We ran GGA-PBEsol on monoclinic Ga5PNAs2Sb (Cm, no. 8) and found that its ΔEf is -0.20 eV per atom.

We ran r²SCAN on Au6Ag2Ge (Cmmm) and found that its ΔEf is 0.04 eV per atom.

When Cu2Ga6As3PTe4 (Fmm2) is calculated with HSE, the ΔEf is -0.43 eV per atom.

When orthorhombic Ir6Hf3Sc2Y (Immm, no. 71) is calculated with SG4, the ΔEf is -0.88 eV per atom.

We ran PET-OMat-S (machine-learned potential) on orthorhombic Ni2PtCo3Mn2 (Cmmm, no. 65) and found that its ΔEf is -0.07 eV per atom.

When orthorhombic Ga2AuLa (Cmcm, no. 63) is calculated with rev-vdW-DF2 (remark: doubtful: it includes the strain energy of another functional's geometry), the ΔEf is -0.71 eV per atom.

We ran GGA-PBEsol on SrCaPtAu (F-43m) and found that its ΔEf is -0.71 eV per atom.

When cubic IrMnCrSi (F-43m, no. 216) is calculated with GGA-PBEsol (remark: doubtful), the ΔEf is -0.39 eV per atom.

We ran r²SCAN on Ca2VIr3 (P63/mmc) and found that its ΔEf is -0.54 eV per atom.

When monoclinic ordered Ag2Al0.5Ga0.5BS4 (C2, no. 5) is calculated with r²SCAN, the ΔEf is -0.56 eV per atom.

We ran HSE on monoclinic SrHOI (C2/m, no. 12) and found that its ΔEf is -2.00 eV per atom.

We ran GGA-PBEsol on marrite (PbAgAsS3) and found that its ΔEf is -0.27 eV per atom.